DFT results

- tetragonal Sb1 Y2 (space group I4/mmm): r2SCAN+rVV10 average interband dielectric loss factor ε″ over the 800–2500 nm band 19
- Cr2MnCo (space group Pmmm): r²SCAN average interband dielectric loss factor ε″ over the 800–2500 nm band 26